crystal	symmetry	method	volume [Å3/atom]
CsCu₂P	R3̄m	hybrid DFT (HSE06)	29.3
Tl₂Cd₂Te₃	P4̄m2	DFT (r2SCAN)	35.1